Computed values

With DFT-PBEsol, we obtain for B2 SiRu (remark: doubtful) a density of states within about 0.2 eV of the Fermi level of 0.113 states/eV per atom.